DFT results

Within r²SCAN, EuZn2GaSi [I4mm] is found to have a magnetic moment per atom of 1.38 Bohr magnetons per atom.